Simulation summary

| compound | space group | functional | average volume per atom [Å³/atom] |
|---|---|---|---|
| rhombohedral Bi₂Sn₂Sb₂Te₂Se₃ | R3̄m | DFT (PBE) | 31.4 |